Crystal & Symmetry & System & Theory & Remark & Result & measured \\
\hline
Bi$_4$Cl$_4$SSe$_3$ & Pm, #6 & - & LDA & doubtful: it includes the strain energy of another functional's geometry & mixing energy relative to BiSCl and BiSeCl in the Pnma structure 3.171 meV atom⁻¹ & - \\
PtRh & R$\bar{3}$m, #166 & - & CHGNet 0.3.0 (machine-learned potential) & - & cell volume per atom 15.0 Å³/atom & - \\
AlN & - & (110)-oriented film, ~9 Å thick, outermost Al replaced by Ga & r2SCAN & - & E$_{vac}$ − E$_{VBM}$ 4.75 eV & - \\
IrPd2NiGe2 & P-4m2 & - & SevenNet-0 (machine-learned potential) & - & cell volume per atom 14.9 Å³/atom & - \\
CSi$_6$Sn & R3m, #160 & neutral silicon vacancy (V$_\text{Si}$) (next to 3 Si and 1 Sn), 32 atoms per supercell & vdW-DF-cx & - & density of states within about 0.4 eV of the Fermi energy 0.242 states/eV per atom & - \\
Hf5TiN6 & P-3m1 & Ta substituting for Hf (site 2 of 3), 1 in 20 & r2SCAN & - & density of states within about 0.4 eV of the Fermi energy 0.314 states/eV per atom & - \\
GeSiW & Cm, #8 & - & r2SCAN & - & density of states within about 0.2 eV of the Fermi energy 0.106 states/eV per atom & - \\
Se$_3$Zr & P2$_1$/m, #11 & - & r2SCAN+rVV10 & - & density of states within about 0.4 eV of the Fermi energy 0.092 states/eV per atom & - \\
O$_3$Y$_2$ & R$\bar{3}$c, #167 & (0001)-oriented surface, film 10.0 angstroms in thickness & PBE0@PBE & - & electron affinity χ 0.68 eV & O3Y2 (Ia-3): electron affinity 1.84 eV \\
PtSi & - & (010)-oriented film, ~7 Å thick, outermost Pt replaced by Pd & PBE & - & avg. NN distance r$_{NN}$ 2.407 angstrom; vertical distance between the top and bottom atoms 5.226 angstrom; substituent–host NN distance in the slab 2.385 angstrom & - \\
ClHK$_2$ & R$\bar{3}$m, #166 & (11$\bar{2}$0)-oriented surface, film 8.6 angstroms in thickness & HSE06 & - & electron affinity χ 0.96 eV & - \\
As$_6$BiSb$_5$ & Cm, #8 & - & SevenNet-l3i5 (machine-learned potential) & - & cell volume per atom 28.3 Å³/atom & - \\